First-principles data

1. regular Si-Si bond with added 2 F near the interface of SiO2 on Si(001) (model 2), 1.9 Å from interface 1 on the Si side: HISS (remark: one site in one model; one charge is only metastable; the defect moves or rebonds away from this site; the same calculation in HSE06 missed its lab check) transition level above valence band of Si (+1/0) -2.93 eV